Computed values

r2SCAN predicts that Cd solute atom at an W lattice site, coherent TB on (112), in W [Im-3m] has a Bader charge of Cd (on the site nearest the fault plane) of -0.12 e, a distance from Cd to its nearest atom (on the site nearest the fault plane) of 2.798 Å, a Bader charge of Cd (far from the fault) of -0.12 e, a distance from Cd to its nearest atom (far from the fault) of 2.805 Å and a relaxation volume (far from the fault) of 2.6 Å³.
r2SCAN+rVV10 predicts that a single Cd atom on free-standing graphene with a divacancy whose rim is decorated with one H on each of its 4 atoms (as adsorbed) has a Bader charge of Cd of 0.04 e, a Hirshfeld moment of Cd of 0.00 μB, a net spin moment of 0 μB, a shortest Cd-H distance of 3.21 Å and a shortest Cd-C distance of 3.43 Å.
r2SCAN gives Cd_Zn at the (111) intrinsic stacking fault in ZnTe [F-43m] (charge state 0) a Bader charge of Cd (on the site nearest the fault plane) of 0.59 e, a distance from Cd to its nearest atom (on the site nearest the fault plane) of 2.799 Å, a Bader charge of Cd (far from the fault) of 0.58 e, a distance from Cd to its nearest atom (far from the fault) of 2.794 Å and a relaxation volume (far from the fault) of 12.3 Å³.
r2SCAN gives Cd solute atom at an Mo lattice site, coherent TB on (112), in Mo [Im-3m] a Bader charge of Cd (on the site nearest the fault plane) of -0.27 e, a distance from Cd to its nearest atom (on the site nearest the fault plane) of 2.8 Å, a Bader charge of Cd (far from the fault) of -0.24 e, a distance from Cd to its nearest atom (far from the fault) of 2.803 Å and a relaxation volume (far from the fault) of 3.1 Å³.